{"compound": "Cu2Ir", "space_group": "I4/mmm", "method": "MACE-MPA-0 (machine-learned potential)", "E_f [eV atom⁻¹]": 0.15}